r2SCAN+U run on CoSbO4 (space group Cmmm) finished: mean Bader basin volume (Co) = 7.4 Å³, mean Bader basin volume (Sb) = 8.8 Å³, mean Bader basin volume (O) = 11.2 Å³
r2SCAN+rVV10 run on Cs3Sm3ZrS8 (space group R-3m) finished: mean Bader basin volume (Cs) = 36.2 Å³, mean Bader basin volume (Sm) = 17.9 Å³, mean Bader basin volume (Zr) = 12.8 Å³, mean Bader basin volume (S) = 32.9 Å³
DFT-r2SCAN run on Yb5CuSn3 (space group P63/mcm) finished: mean Bader basin volume (Yb) = 18.4 Å³, mean Bader basin volume (Cu) = 24.6 Å³, mean Bader basin volume (Sn) = 41.2 Å³
DFT-r2SCAN run on La2Pd2Cu (space group No. 71) finished: mean Bader basin volume (La) = 22.9 Å³, mean Bader basin volume (Pd) = 23.1 Å³, mean Bader basin volume (Cu) = 19.3 Å³